At the DD-r²SCAN level, a vacancy of O in monoclinic HfO2 [P21/c] (on the O site with 4 Hf neighbours at a mean 2.20 Å, net spin 1 μB at charge +1 and 0 μB at charge 0, in a metastable form at charge +1) shows a (1+/0) charge transition level above the VBM of 4.19 eV and a (1+/0) charge transition level below the CBM of 2.39 eV.